DFT results

When tetragonal FeMn3Ti4 (P4/mmm, No. 123) is calculated with optB88-vdW, the density of states within about 0.4 eV of the Fermi level is 1.083 states/eV per atom.
We ran DFT-r2SCAN on V4Fe2NiPtSn4 (I-4) and found that its elastic constant C13 is 111.3 GPa, its elastic constant C33 is 260.3 GPa, its elastic constant C44 is 46.10 GPa, its Poisson's ratio (Hill average) is 0.353, its longitudinal speed of sound in a polycrystal is 5.175 km/s and its transverse speed of sound in a polycrystal is 2.466 km/s.
We ran DFT-PBEsol on rhombohedral Rb3SbSeTe3 (R3m, No. 160) (remark: doubtful) and found that its static dielectric constant is 9.
When rhombohedral C3SiSn (R3m, No. 160) is calculated with rSCAN, the theoretical band gap is 0.0 eV.
When trigonal CuFeNaSeTe (P3m1, No. 156) is calculated with DFT-PBEsol, the net magnetic moment is 0.7 μB per atom.
When Ac2HfN2S2 (I4/mmm) (+1.5% uniaxial strain along [001]) is calculated with DFT-HSE06, the volume is 20 Å³ per atom.
We ran HSE06+D3(BJ) on monoclinic C6H4Br2O2S (Pc, No. 7) (under biaxial strain of +2% in the (001) plane, other dimensions fixed) and found that its mean electron effective mass is 0.96 electron masses.
We ran DFT (LDA) on orthorhombic CoPtRhTa (Pmmm, No. 47) (uniaxially strained by +0.5% along [001]) and found that its volume is 13 Å³ per atom.
When monoclinic Ge5H10N2Te2 (C2/c, No. 15) (at a pressure of 6 GPa) is calculated with r2SCAN+rVV10, the lattice constant a is 10.99 Å, the lattice constant b is 9.740 Å, the lattice constant c is 8.867 Å, the density is 4.602 g/cm³, the mean distance to the nearest neighbour is 1.660 Å and the mean distance from the Ge site to its 2 nearest neighbours is 1.520 Å.
We ran DFT-HSE06 on Cu3As2O8 (P-1) (-2.25% uniaxial strain along [100]) (remark: not the ground state) and found that its theoretical band gap is 3.3 eV.
We ran r2SCAN+rVV10 on orthorhombic CdPbTe2 (Amm2, No. 38) and found that its theoretical band gap is 0.0 eV.
We ran LDA+SOC on cubic AlNi4U (F-43m, No. 216) (under biaxial strain of +3% in the (001) plane, other dimensions fixed) and found that its density of states within about 0.2 eV of the Fermi level is 1.398 states/eV per atom, its energy relative to the unstrained cell is 29.15 meV/atom and its mean in-plane stress, positive in tension is 11.24 GPa.
We ran SOGGA on orthorhombic ordered Li0.5Na0.5BiTe2 (Imma, No. 74) (46% unlike-species pairs, Imma ordering) (remark: doubtful: it includes the strain energy of another functional's geometry) and found that its formation energy is -0.5 eV per atom.
We ran DFT-PBEsol on trigonal ordered NaTaSe1.5S0.5 (P3m1, No. 156) and found that its hole mass (harmonic mean over directions) is 0.698 m_e, its shear modulus (Hill average) is 46.88 GPa, its Young's modulus (Hill average) is 116.1 GPa, its elastic constant C11 is 155.6 GPa and its elastic constant C12 is 41.90 GPa.
When Sc6MnZnN2 (R32) is calculated with DFT-PBEsol, the density of states within about 0.2 eV of the Fermi level is 0.891 states/eV per atom, the spin polarisation near the Fermi level is -17.06 % and the largest spin moment on one atom is 3.356 μB.
When tetragonal Co2Sc3Zn (P4/mmm, No. 123) is calculated with DFT-PBEsol (remark: not the ground state; doubtful), the lattice constant a is 3.107 Å, the lattice constant c is 9.742 Å, the density is 5.616 g/cm³ and the mean distance to the nearest neighbour is 2.694 Å.